First-principles data

Q: What does r2SCAN+rVV10 give for AlSc₂Ga₃P₅N (space group P31m) (remark: doubtful: it includes the strain energy of another functional's geometry)?
A: The energy of mixing from Ga3Sc2AlN6 and Ga3Sc2AlP6 in the P31m structure is 156.5 meV/atom.